Computed values

We ran r2SCAN+U shifted to the HSE06 gap on LiVHP2O7 (P-1, no. 2) and found that its E_onset (direct absorption, α = 1/μm) is 4.87 eV, its computed optical absorption onset relative to E_g is 0.88 eV, its E_onset (direct absorption, α = 10/μm) is 8.11 eV, its 589 nm absorption coefficient due to k-conserving transitions is 0.00 per μm and its limiting efficiency of a 0.5-micrometre-thick solar cell based on the direct absorption spectrum is 0.0 %. When PrY3V4O16 (C222, no. 21) is calculated with r2SCAN shifted to the HSE06 gap (remark: 4f levels left out), the E_onset (direct absorption, α = 1/μm) is 4.83 eV, the computed optical absorption onset relative to E_g is 0.33 eV, the E_onset (direct absorption, α = 10/μm) is 5.22 eV, the 589 nm absorption coefficient due to k-conserving transitions is 0.00 per μm and the limiting efficiency of a 0.5-micrometre-thick solar cell based on the direct absorption spectrum is 0.0 %. When C14H10MnN6O4 (Cc, no. 9) is calculated with r2SCAN+rVV10 shifted to the HSE06 gap, the E_onset (direct absorption, α = 1/μm) is 5.08 eV, the computed optical absorption onset relative to E_g is 1.48 eV, the E_onset (direct absorption, α = 10/μm) is 5.31 eV, the 589 nm absorption coefficient due to k-conserving transitions is 0.00 per μm and the limiting efficiency of a 0.5-micrometre-thick solar cell based on the direct absorption spectrum is 0.2 %. When C5H6Cl2GaN (P-1, no. 2) is calculated with r2SCAN+rVV10 shifted to the HSE06 gap, the E_onset (direct absorption, α = 1/μm) is 5.00 eV, the computed optical absorption onset relative to E_g is 0.06 eV, the E_onset (direct absorption, α = 10/μm) is 5.20 eV, the 589 nm absorption coefficient due to k-conserving transitions is 0.00 per μm and the limiting efficiency of a 0.5-micrometre-thick solar cell based on the direct absorption spectrum is 0.0 %. When CsCeSiS4 (Pnma, no. 62) is calculated with r2SCAN+rVV10 shifted to the HSE06 gap, the E_onset (direct absorption, α = 1/μm) is 3.44 eV, the computed optical absorption onset relative to E_g is 0.00 eV, the E_onset (direct absorption, α = 10/μm) is 5.85 eV, the 589 nm absorption coefficient due to k-conserving transitions is 0.00 per μm and the limiting efficiency of a 0.5-micrometre-thick solar cell based on the direct absorption spectrum is 1.1 %. When Rb3TlCr2O8 (P-3m1, no. 164) is calculated with r2SCAN shifted to the HSE06 gap, the E_onset (direct absorption, α = 1/μm) is 3.76 eV, the computed optical absorption onset relative to E_g is 0.07 eV, the E_onset (direct absorption, α = 10/μm) is 3.76 eV, the 589 nm absorption coefficient due to k-conserving transitions is 0.00 per μm and the limiting efficiency of a 0.5-micrometre-thick solar cell based on the direct absorption spectrum is 0.4 %. We ran r2SCAN+rVV10 shifted to the HSE06 gap on Mg3Ge2O5(OH)4 (P31m, no. 157) and found that its E_onset (direct absorption, α = 1/μm) is 4.87 eV, its computed optical absorption onset relative to E_g is 0.06 eV, its E_onset (direct absorption, α = 10/μm) is 6.98 eV, its 589 nm absorption coefficient due to k-conserving transitions is 0.00 per μm and its limiting efficiency of a 0.5-micrometre-thick solar cell based on the direct absorption spectrum is 0.0 %. We ran r2SCAN shifted to the HSE06 gap on K3PbCd2F9 (P-3m1, no. 164) and found that its E_onset (direct absorption, α = 1/μm) is 5.36 eV, its computed optical absorption onset relative to E_g is 0.66 eV, its E_onset (direct absorption, α = 10/μm) is 5.37 eV, its 589 nm absorption coefficient due to k-conserving transitions is 0.00 per μm and its limiting efficiency of a 0.5-micrometre-thick solar cell based on the direct absorption spectrum is 0.0 %. We ran r2SCAN+U+rVV10 shifted to the HSE06 gap on KMnCrCl6 (P-31c) and found that its E_onset (direct absorption, α = 1/μm) is 3.43 eV, its computed optical absorption onset relative to E_g is 0.07 eV, its E_onset (direct absorption, α = 10/μm) is 5.07 eV, its 589 nm absorption coefficient due to k-conserving transitions is 0.00 per μm and its limiting efficiency of a 0.5-micrometre-thick solar cell based on the direct absorption spectrum is 1.0 %. We ran r2SCAN+U shifted to the HSE06 gap on CoCr2GeO6 (R3, no. 146) and found that its E_onset (direct absorption, α = 1/μm) is 4.02 eV, its computed optical absorption onset relative to E_g is 0.02 eV, its E_onset (direct absorption, α = 10/μm) is 4.24 eV, its 589 nm absorption coefficient due to k-conserving transitions is 0.00 per μm and its limiting efficiency of a 0.5-micrometre-thick solar cell based on the direct absorption spectrum is 0.0 %. We ran r2SCAN+U shifted to the HSE06 gap on ZnIn2VO6 (P1, no. 1) and found that its E_onset (direct absorption, α = 1/μm) is 2.97 eV, its computed optical absorption onset relative to E_g is 0.16 eV, its E_onset (direct absorption, α = 10/μm) is 4.46 eV, its 589 nm absorption coefficient due to k-conserving transitions is 0.00 per μm and its limiting efficiency of a 0.5-micrometre-thick solar cell based on the direct absorption spectrum is 4.1 %. When LaBO3 (Ama2) is calculated with r2SCAN shifted to the HSE06 gap, the E_onset (direct absorption, α = 1/μm) is 6.49 eV, the computed optical absorption onset relative to E_g is 0.58 eV, the E_onset (direct absorption, α = 10/μm) is 6.96 eV, the 589 nm absorption coefficient due to k-conserving transitions is 0.00 per μm and the limiting efficiency of a 0.5-micrometre-thick solar cell based on the direct absorption spectrum is 0.0 %. When BaLa2O4 (C2/c, no. 15) is calculated with r2SCAN shifted to the HSE06 gap, the E_onset (direct absorption, α = 1/μm) is 5.42 eV, the computed optical absorption onset relative to E_g is 0.66 eV, the E_onset (direct absorption, α = 10/μm) is 5.85 eV, the 589 nm absorption coefficient due to k-conserving transitions is 0.00 per μm and the limiting efficiency of a 0.5-micrometre-thick solar cell based on the direct absorption spectrum is 0.0 %. We ran r2SCAN+rVV10 shifted to the HSE06 gap on C14H12N6O6Zn (P2_1/c, no. 14) and found that its E_onset (direct absorption, α = 1/μm) is 3.25 eV, its computed optical absorption onset relative to E_g is 0.02 eV, its E_onset (direct absorption, α = 10/μm) is 3.37 eV, its 589 nm absorption coefficient due to k-conserving transitions is 0.00 per μm and its limiting efficiency of a 0.5-micrometre-thick solar cell based on the direct absorption spectrum is 2.5 %. We ran r2SCAN+rVV10 shifted to the HSE06 gap on LuSBr (Pmmn, no. 59) and found that its E_onset (direct absorption, α = 1/μm) is 4.49 eV, its computed optical absorption onset relative to E_g is 0.70 eV, its E_onset (direct absorption, α = 10/μm) is 4.55 eV, its 589 nm absorption coefficient due to k-conserving transitions is 0.00 per μm and its limiting efficiency of a 0.5-micrometre-thick solar cell based on the direct absorption spectrum is 0.0 %. We ran r2SCAN+rVV10 shifted to the HSE06 gap on C18S2F10 (P-1, no. 2) and found that its E_onset (direct absorption, α = 1/μm) is 3.04 eV, its computed optical absorption onset relative to E_g is 0.16 eV, its E_onset (direct absorption, α = 10/μm) is 3.09 eV, its 589 nm absorption coefficient due to k-conserving transitions is 0.00 per μm and its limiting efficiency of a 0.5-micrometre-thick solar cell based on the direct absorption spectrum is 4.3 %. When C10H10Br2CdN2S2 (Fdd2, no. 43) is calculated with r2SCAN+rVV10 shifted to the HSE06 gap, the E_onset (direct absorption, α = 1/μm) is 3.62 eV, the computed optical absorption onset relative to E_g is 0.07 eV, the E_onset (direct absorption, α = 10/μm) is 3.70 eV, the 589 nm absorption coefficient due to k-conserving transitions is 0.00 per μm and the limiting efficiency of a 0.5-micrometre-thick solar cell based on the direct absorption spectrum is 0.8 %. When C6H4Br2O2S (Cc, no. 9) is calculated with r2SCAN+rVV10 shifted to the HSE06 gap, the E_onset (direct absorption, α = 1/μm) is 4.16 eV, the computed optical absorption onset relative to E_g is 0.17 eV, the E_onset (direct absorption, α = 10/μm) is 4.34 eV, the 589 nm absorption coefficient due to k-conserving transitions is 0.00 per μm and the limiting efficiency of a 0.5-micrometre-thick solar cell based on the direct absorption spectrum is 0.0 %. We ran r2SCAN+rVV10 shifted to the HSE06 gap on C16H12N4O4Zn (C2/c) and found that its E_onset (direct absorption, α = 1/μm) is 4.09 eV, its computed optical absorption onset relative to E_g is 0.04 eV, its E_onset (direct absorption, α = 10/μm) is 4.59 eV, its 589 nm absorption coefficient due to k-conserving transitions is 0.00 per μm and its limiting efficiency of a 0.5-micrometre-thick solar cell based on the direct absorption spectrum is 0.0 %. We ran r2SCAN shifted to the HSE06 gap on Li2YNpF8 (I-4, no. 82) and found that its E_onset (direct absorption, α = 1/μm) is 4.17 eV, its computed optical absorption onset relative to E_g is 0.11 eV, its E_onset (direct absorption, α = 10/μm) is 5.79 eV, its 589 nm absorption coefficient due to k-conserving transitions is 0.00 per μm and its limiting efficiency of a 0.5-micrometre-thick solar cell based on the direct absorption spectrum is 0.0 %. When Na3(HSO4)(SO4) (P21/c) is calculated with r2SCAN shifted to the HSE06 gap, the E_onset (direct absorption, α = 1/μm) is 8.71 eV, the computed optical absorption onset relative to E_g is 1.53 eV, the E_onset (direct absorption, α = 10/μm) is 9.53 eV, the 589 nm absorption coefficient due to k-conserving transitions is 0.00 per μm and the limiting efficiency of a 0.5-micrometre-thick solar cell based on the direct absorption spectrum is 0.0 %. We ran r2SCAN+rVV10 shifted to the HSE06 gap on C10H10BrClN2OS (P-1, no. 2) and found that its E_onset (direct absorption, α = 1/μm) is 3.38 eV, its computed optical absorption onset relative to E_g is 0.08 eV, its E_onset (direct absorption, α = 10/μm) is 3.45 eV, its 589 nm absorption coefficient due to k-conserving transitions is 0.00 per μm and its limiting efficiency of a 0.5-micrometre-thick solar cell based on the direct absorption spectrum is 1.8 %. We ran r2SCAN shifted to the HSE06 gap on Na2Cr2O7 (P-1) and found that its E_onset (direct absorption, α = 1/μm) is 4.11 eV, its computed optical absorption onset relative to E_g is 0.07 eV, its E_onset (direct absorption, α = 10/μm) is 4.20 eV, its 589 nm absorption coefficient due to k-conserving transitions is 0.00 per μm and its limiting efficiency of a 0.5-micrometre-thick solar cell based on the direct absorption spectrum is 0.0 %. We ran r2SCAN+U shifted to the HSE06 gap on ZnMn2O4 (I41/amd) and found that its E_onset (direct absorption, α = 1/μm) is 3.02 eV, its computed optical absorption onset relative to E_g is 0.09 eV, its E_onset (direct absorption, α = 10/μm) is 3.54 eV, its 589 nm absorption coefficient due to k-conserving transitions is 0.00 per μm and its limiting efficiency of a 0.5-micrometre-thick solar cell based on the direct absorption spectrum is 4.1 %. We ran r2SCAN+U+rVV10 shifted to the HSE06 gap on Pb3VBr8 (R-3m, no. 166) and found that its E_onset (direct absorption, α = 1/μm) is 3.52 eV, its computed optical absorption onset relative to E_g is 0.64 eV, its E_onset (direct absorption, α = 10/μm) is 4.51 eV, its 589 nm absorption coefficient due to k-conserving transitions is 0.00 per μm and its limiting efficiency of a 0.5-micrometre-thick solar cell based on the direct absorption spectrum is 1.8 %. When CuNiP2O7 (C2, no. 5) is calculated with r2SCAN+U shifted to the HSE06 gap, the E_onset (direct absorption, α = 1/μm) is 3.51 eV, the computed optical absorption onset relative to E_g is 0.01 eV, the E_onset (direct absorption, α = 10/μm) is 3.64 eV, the 589 nm absorption coefficient due to k-conserving transitions is 0.00 per μm and the limiting efficiency of a 0.5-micrometre-thick solar cell based on the direct absorption spectrum is 1.2 %. When RbPbGaF6 (P312) is calculated with r2SCAN shifted to the HSE06 gap, the E_onset (direct absorption, α = 1/μm) is 6.10 eV, the computed optical absorption onset relative to E_g is 0.34 eV, the E_onset (direct absorption, α = 10/μm) is 6.17 eV, the 589 nm absorption coefficient due to k-conserving transitions is 0.00 per μm and the limiting efficiency of a 0.5-micrometre-thick solar cell based on the direct absorption spectrum is 0.0 %. When ZrNF (R-3m, no. 166) is calculated with r2SCAN shifted to the HSE06 gap, the E_onset (direct absorption, α = 1/μm) is 3.55 eV, the computed optical absorption onset relative to E_g is 0.36 eV, the E_onset (direct absorption, α = 10/μm) is 4.50 eV, the 589 nm absorption coefficient due to k-conserving transitions is 0.00 per μm and the limiting efficiency of a 0.5-micrometre-thick solar cell based on the direct absorption spectrum is 1.7 %. We ran r2SCAN+U+rVV10 shifted to the HSE06 gap on Ca5MnBr12 (C2/m) and found that its E_onset (direct absorption, α = 1/μm) is 5.57 eV, its computed optical absorption onset relative to E_g is 0.44 eV, its E_onset (direct absorption, α = 10/μm) is 6.02 eV, its 589 nm absorption coefficient due to k-conserving transitions is 0.00 per μm and its limiting efficiency of a 0.5-micrometre-thick solar cell based on the direct absorption spectrum is 0.0 %. We ran r2SCAN shifted to the HSE06 gap on Dy2Te4SO14 (P-1, no. 2) (remark: 4f levels left out) and found that its E_onset (direct absorption, α = 1/μm) is 5.00 eV, its computed optical absorption onset relative to E_g is 0.09 eV, its E_onset (direct absorption, α = 10/μm) is 5.25 eV, its 589 nm absorption coefficient due to k-conserving transitions is 0.00 per μm and its limiting efficiency of a 0.5-micrometre-thick solar cell based on the direct absorption spectrum is 0.0 %. We ran r2SCAN shifted to the HSE06 gap on ZnGe(PO4)2 (C2/m, no. 12) and found that its E_onset (direct absorption, α = 1/μm) is 6.49 eV, its computed optical absorption onset relative to E_g is 1.35 eV, its E_onset (direct absorption, α = 10/μm) is 7.04 eV, its 589 nm absorption coefficient due to k-conserving transitions is 0.00 per μm and its limiting efficiency of a 0.5-micrometre-thick solar cell based on the direct absorption spectrum is 0.0 %. We ran r2SCAN+rVV10 shifted to the HSE06 gap on C12H16ClN (P2_1, no. 4) and found that its E_onset (direct absorption, α = 1/μm) is 5.57 eV, its computed optical absorption onset relative to E_g is 0.09 eV, its E_onset (direct absorption, α = 10/μm) is 5.58 eV, its 589 nm absorption coefficient due to k-conserving transitions is 0.00 per μm and its limiting efficiency of a 0.5-micrometre-thick solar cell based on the direct absorption spectrum is 0.0 %.